{"formula": "Ag2 Ga2 Ni1 Te5", "sg": "#8", "xc": "HSE06", "enthalpy of formation [eV/atom]": -0.34}
{"formula": "N4 Sc1 W2", "sg": "#51", "case": "no spin", "xc": "r2SCAN", "enthalpy of formation [eV/atom]": -1.03}
{"formula": "Cu3 H1 Mg1", "sg": "#221", "xc": "r2SCAN", "enthalpy of formation [eV/atom]": 0.08}
{"formula": "Bi1 Hf1 O6 Sc1 Sr1", "sg": "#7", "xc": "r2SCAN", "enthalpy of formation [eV/atom]": -3.08}
{"formula": "C10H8B2F2", "sg": "#2", "xc": "r2SCAN+D4", "enthalpy of formation [eV/atom]": -0.23}
{"formula": "Mg1 N2 Sn1", "sg": "#55", "xc": "HSE06", "enthalpy of formation [eV/atom]": -0.31}
{"formula": "Cu1 Hf2 Hg1 Zr2", "sg": "#123", "xc": "r2SCAN", "enthalpy of formation [eV/atom]": -0.18}
{"formula": "B7 Be1 Os3 V1", "sg": "#186", "xc": "r2SCAN", "enthalpy of formation [eV/atom]": -0.30}
{"formula": "h-MgO", "xc": "r2SCAN", "enthalpy of formation [eV/atom]": -2.91, "experiment": "MgO (NaCl type, Fm-3m): formation enthalpy = -601.7 kJ/mol (298 K)"}
{"formula": "In1 N4 P1 Zn2", "sg": "#31", "xc": "r2SCAN", "enthalpy of formation [eV/atom]": -0.46}
{"formula": "Na8LiSr(CN2)5(N3)", "sg": "P4/mmm", "xc": "r2SCAN", "enthalpy of formation [eV/atom]": -0.56}
{"formula": "C1 F8 O10 V8", "sg": "#2", "xc": "r2SCAN+U", "enthalpy of formation [eV/atom]": -2.66}